Computed values

compound & case & theory & remark & result \\
\hline
clean Ru(0001) surface & C atom (bonded to H and 2 O) of intact adsorbed HCOOH, at a coverage of 0.99/nm² & PBEsol ΔSCF on r2SCAN+rVV10 geometries & at best metastable, as a reacted form is lower & C 1s XPS peak position on a Fermi-referenced binding-energy scale calibrated with one measured line 287.28 eV \\
conversion of [Pb(H$_{2}$O)$_{6}$]²⁺ to dissolved [Pb(C$_{3}$H$_{2}$O$_{4}$)(H$_{2}$O)$_{3}$] in water with uptake of one C$_{3}$H$_{2}$O$_{4}$²⁻ and loss of 3 H$_{2}$O & ligand, in any protonation state: malonate & PBE0-D3(BJ)/SMD//B3LYP-D4 with no outer waters & the same calculation in ωB97M-V/SMD missed its lab check; the method's mean absolute error on like measurements is 8.8 log units & log₁₀ K$_{bind}$ (25 °C) 13.3 \\